Computed values

Q: What does transition-state theory with Eckart tunneling on ωB97M-V//ωB97X-D3(BJ) (ωB97X-V for some structures) give for the protonolysis reaction WF6 + CH3C(O)OH → W(CH3C(O)O)F5 + HF in the gas phase (remark: this method missed its lab check on rates)?
A: The log10(k∞/cm³ molecule⁻¹ s⁻¹) at 100 °C is -21.7, the log10(k∞/cm³ molecule⁻¹ s⁻¹) at 200 °C is -20.1, the log10(k∞/cm³ molecule⁻¹ s⁻¹) at 300 °C is -19.1 and the log10(k∞/cm³ molecule⁻¹ s⁻¹) at 400 °C is -18.4.

Q: What does optB88-vdW//rev-vdW-DF2 give for the oxygen adatom on the (10-15) face of ruthenium with a pre-existing C5H5 adlayer of 1.8 rings per nm² (surface cell area 1.69 nm²) (remark: the same calculation in rev-vdW-DF2 missed its lab check on clean surfaces)?
A: The formation energy relative to H2O(g) and H2(g) is -0.96 eV.

Task: estimate the HSE06-D3(BJ)//r2SCAN+rVV10 result for the ligand transfer F* + CCl4 → Cl* + CFCl3, which hands Cl to a top Hf atom (originally bonded to 6 F) on HfF4(100) (1.52 nm² cell) (remark: not checked against measurements).
Answer: E_ads before reaction (negative = bound) -0.39 eV, reaction energy at infinite separation of both reactants and products -0.03 eV, energy of reaction from the isolated reactants to the adsorbed products, without desorption -0.05 eV and reaction energy of the product desorption step 0.02 eV

Task: estimate the rev-vdW-DF2 result for the transition state for diffusion of B into the Al/Ru-terminated RuAl(110) surface (1.3 B atoms/nm², between its most stable site up to 2.15 Å deep and that 2.15 to 4.3 Å deep).
Answer: wavenumber ν̃ of the lower of two localised B modes across the path in a static lattice 467 cm⁻¹ and B local vibrational mode (LVM) frequency, higher of two normal to the migration path, host frozen 891 cm⁻¹

Q: What does RPBE ΔSCF on r2SCAN+rVV10 geometries give for a C atom (bonded to 2 H, C and Al; C-C 1.53 Å, C-Al 1.98 Å) of intact adsorbed AlEt3 on bare Co(0001) slab (areal coverage of 1.19 per square nanometer) (remark: its lab check passed, but had no case like this; partly dissociated, with a bond stretched by over 18%; at best metastable, as a reacted form is lower)?
A: The BE(C 1s) relative to the Fermi edge with single-line experimental calibration is 283.43 eV.

Q: What does DFT (r2SCAN) give for zirconium at the Σ13 (510)[001] symmetric tilt boundary of face-centered cubic Cu (solute coverage of one atom per 0.98 nm²) (remark: not checked against measurements)?
A: The segregation energy to the free surface, referenced to a substitutional solute in bulk Cu, most favourable site on either fracture surface (negative favours segregation) is -0.58 eV.

Q: What does hybrid DFT (HSE06) give for the Sc_Hf-V_O associate in HfZrO4 [Pc, No. 7] (2Hf+1Zr-coordinated O site (mean 2.11 Å), net spin polarization 0 μB in the +1 charge state and 1 μB in the 0 charge state) (remark: the host also self-traps holes; such values missed their lab check)?
A: The PL FWHM (0 K, hole capture, initial charge 0) is 0.52 eV.

Task: estimate the PBE0-D3(BJ)//ωB97X-D3(BJ) result for the reaction of Hf(OH)2I2 with H2O to form Hf(OH)3I and HI in the gas phase (remark: the same calculation in ωB97M-V missed its lab check on activation energies; the saddle lies below the separated products).
Answer: enthalpy of activation at 298 K (singlet pathway, from separated reactants) 20.4 kJ/mol